Ta4Rh5Sb5 (I-4), at 600 K by r²SCAN -> lattice thermal conductivity 5.8 W/(m K), isotopically pure lattice thermal conductivity 5.8 W/(m K), lattice thermal conductivity in 100 nm grains 3.5 W/(m K), lattice thermal diffusivity 2.9 mm²/s, isochoric heat capacity 1.98 MJ/(m³ K), heat capacity weighted anharmonic linewidth percent of frequency 1.1
MgGa2Te4 (I-4) by r²SCAN and r²SCAN+rVV10 -> largest Pockels coefficient 5.96 pm/V, largest n3r 129 pm/V, largest n3r over the permittivity along the field 12.6 pm/V
Ba3ZnIrO6 (C2/c) by r²SCAN -> rms displacement along one axis at 298 K (Ba) 0.089 Å, rms displacement along one axis at 298 K (Zn) 0.118 Å, rms displacement along one axis at 298 K (Ir) 0.068 Å, rms displacement along one axis at 298 K (O) 0.101 Å
HfAl4C4 (P-3m1) by r²SCAN -> percent change of axes for 1 percent of volume (a) 0.32, percent change of axes for 1 percent of volume (c) 0.36
MgMn3Te4 (P-4m2) by r²SCAN+rVV10 and PBEsol+U -> elastic constant (C11) 59.9 GPa, elastic constant (C12) 27.4 GPa, elastic constant (C13) 36.6 GPa, elastic constant (C33) 51.8 GPa, elastic constant (C44) 16.4 GPa, elastic constant (C66) 7.7 GPa
zuktamrurite (FeP2) by r²SCAN -> rms displacement along one axis at 0 K (Fe) 0.033 Å, rms displacement along one axis at 0 K (P) 0.041 Å
FeSc2S4 (Fd-3m) by r²SCAN+U (remark: without LO-TO splitting) -> highest zone-center phonon 368 cm⁻¹
Mn2Sn3O8 (C2/m) by r²SCAN+U and HSE06 -> static dielectric constant 9.8